## monoclinic GdCCl (C2/m)
r²SCAN+rVV10 results
crystal density: 5.58 g/cc
ΔE vs. competing phases: -15 meV atom⁻¹
E_coh per atom: 5.94 eV/atom
D(EF): 0.25 per eV per atom

## natisite-type TiNa2GeO5
GGA-PBE results
crystal density: 3.46 g/cc
ΔE vs. competing phases: -19 meV atom⁻¹
E_coh per atom: 5.20 eV/atom
measured: density = 3.56 g/cm³ (single crystal, X-ray density, X-ray diffraction)

## monoclinic PbI2 (lead iodide) (P21/c)
GGA-PBE results
crystal density: 5.74 g/cc
ΔE vs. competing phases: 49 meV atom⁻¹
E_coh per atom: 2.48 eV/atom
measured: PbI2 (2H, P-3m1): density = 6.16 g/cm³; PbI2 (P-3m1): cohesive energy = 2.02 eV per atom (heats of formation)

## trigonal Ag3Fe(CN)6 (silver ferricyanide) (P-31m)
r²SCAN results
crystal density: 3.10 g/cc
ΔE vs. competing phases: 435 meV atom⁻¹
E_coh per atom: 5.07 eV/atom

## KZnN (Cmcm)
r²SCAN results
crystal density: 2.68 g/cc
E_coh per atom: 2.44 eV/atom

## rhombohedral CoI3O9 (R3)
r²SCAN+rVV10 results
crystal density: 4.28 g/cc
ΔE vs. competing phases: 80 meV atom⁻¹
E_coh per atom: 3.13 eV/atom

## tetragonal Co2UB2 (I4/mmm)
r²SCAN results
crystal density: 10.89 g/cc
ΔE vs. competing phases: 32 meV atom⁻¹
E_coh per atom: 5.83 eV/atom
D(EF): 0.34 per eV per atom

## Na3FeF6 (P21/c)
r²SCAN results
crystal density: 3.22 g/cc
ΔE vs. competing phases: -30 meV atom⁻¹
E_coh per atom: 4.20 eV/atom

## orthorhombic MnCrB (Ima2)
GGA-PBE results
crystal density: 7.19 g/cc
ΔE vs. competing phases: -8 meV atom⁻¹
E_coh per atom: 5.15 eV/atom
D(EF): 0.92 per eV per atom

## orthorhombic Ga4PtSc (Cmcm)
r²SCAN results
crystal density: 8.35 g/cc
ΔE vs. competing phases: 39 meV atom⁻¹
E_coh per atom: 4.12 eV/atom
D(EF): 0.26 per eV per atom

## trigonal TiPd3Hg2Se6 (P-3m1)
r²SCAN results
crystal density: 8.03 g/cc
ΔE vs. competing phases: 11 meV atom⁻¹
E_coh per atom: 3.33 eV/atom
D(EF): 0.11 per eV per atom

## monoclinic ScCs3O3 (C2/m)
r²SCAN results
crystal density: 4.67 g/cc
ΔE vs. competing phases: 8 meV atom⁻¹
E_coh per atom: 4.27 eV/atom

## orthorhombic Ni4FeP (Pmn21)
r²SCAN results
crystal density: 8.24 g/cc
ΔE vs. competing phases: 130 meV atom⁻¹
E_coh per atom: 4.64 eV/atom
D(EF): 0.66 per eV per atom

## tetragonal RuCrO4 (P-421m)
r²SCAN+U results
crystal density: 5.88 g/cc
ΔE vs. competing phases: -24 meV atom⁻¹
D(EF): 0.39 per eV per atom

## orthorhombic NbNaB3H (Cmcm)
r²SCAN results
crystal density: 3.67 g/cc
E_coh per atom: 5.21 eV/atom
D(EF): 0.12 per eV per atom

## rhombohedral NaVO3 (sodium metavanadate) (R-3)
r²SCAN results
crystal density: 3.58 g/cc
E_coh per atom: 5.31 eV/atom
measured: NaVO3 (β, metamunirite, Pnma): density = 2.92 g/cm³ (calculated from unit cell, X-ray)

## hexagonal ordered MnAs0.5P0.5 (P-6m2)
r²SCAN results
crystal density: 5.74 g/cc
ΔE vs. competing phases: 17 meV atom⁻¹
E_coh per atom: 3.66 eV/atom
D(EF): 0.44 per eV per atom

## cubic Mn3MgC4 (P-43m)
r²SCAN results
crystal density: 4.27 g/cc
ΔE vs. competing phases: 559 meV atom⁻¹
E_coh per atom: 4.72 eV/atom
D(EF): 0.33 per eV per atom

## rhombohedral FeMn3Ge4 (R3)
GGA-PBE results
crystal density: 7.99 g/cc
ΔE vs. competing phases: 25 meV atom⁻¹
E_coh per atom: 4.04 eV/atom
D(EF): 0.45 per eV per atom

## CaLa4Sb4Te (I4/mmm)
r²SCAN results
crystal density: 5.75 g/cc
ΔE vs. competing phases: 16 meV atom⁻¹
E_coh per atom: 4.62 eV/atom
D(EF): 0.023 per eV per atom

## hexagonal Fe3Mo2As (P63/mmc)
r²SCAN results
crystal density: 9.13 g/cc
ΔE vs. competing phases: 100 meV atom⁻¹
E_coh per atom: 4.71 eV/atom
D(EF): 0.55 per eV per atom

## tetragonal RhCs4O4 (I4/m)
r²SCAN results
crystal density: 5.22 g/cc
ΔE vs. competing phases: 7 meV atom⁻¹
E_coh per atom: 3.44 eV/atom

## monoclinic Fe2Tl3Br2Cl7 (C2/m)
r²SCAN+U+rVV10 results
crystal density: 5.22 g/cc
ΔE vs. competing phases: 23 meV atom⁻¹

## Cs2SnAs2 (Ibam)
r²SCAN+rVV10 results
crystal density: 4.52 g/cc
ΔE vs. competing phases: -42 meV atom⁻¹
E_coh per atom: 2.83 eV/atom

## orthorhombic LaCoO3 (lanthanum cobaltite) (Pnma)
r²SCAN results
crystal density: 7.17 g/cc
ΔE vs. competing phases: -20 meV atom⁻¹
E_coh per atom: 5.99 eV/atom
measured: LaCoO3 (R-3c): density = 7280 kg/m³, or 7.28 g/cm³ (298 K, from lattice constants)

## orthorhombic TcP3 (Pnma)
r²SCAN results
crystal density: 5.14 g/cc
ΔE vs. competing phases: -3 meV atom⁻¹
E_coh per atom: 4.63 eV/atom

## orthorhombic ZrLu2CaN4 (Fmm2)
r²SCAN results
crystal density: 8.38 g/cc
ΔE vs. competing phases: 42 meV atom⁻¹
E_coh per atom: 6.32 eV/atom

## Lu6Co7Ni5 (R-3m)
r²SCAN results
crystal density: 11.10 g/cc
E_coh per atom: 4.88 eV/atom
D(EF): 0.749 per eV per atom

## delta-lithium aluminate
r²SCAN results
crystal density: 3.53 g/cc
ΔE vs. competing phases: 31 meV atom⁻¹
E_coh per atom: 5.65 eV/atom
measured: density = 3.51 g/cm³ (δ)

## TlLuSe2 (P63/mmc)
vdW-DF-cx results
crystal density: 8.25 g/cc
ΔE vs. competing phases: -69 meV atom⁻¹

## orthorhombic Be4ZnO5 (Cmc21)
r²SCAN results
crystal density: 3.92 g/cc
ΔE vs. competing phases: 43 meV atom⁻¹
E_coh per atom: 5.75 eV/atom

## rhombohedral LuCs3Br6 (R-3c)
GGA-PBE results
crystal density: 3.75 g/cc
ΔE vs. competing phases: -20 meV atom⁻¹
E_coh per atom: 3.34 eV/atom